Formula; Symmetry; Functional; Remark; Result
Ra4SrTe5; R-3m; PET-MAD-S 1.6 (machine-learned potential); -; mean atomic volume 45.6 Å³ per atom
Mn6ZnGeN2; P4/mmm; MACE-MPA-0 (machine-learned potential); without LO-TO splitting; ω_max(Γ) 555 1/cm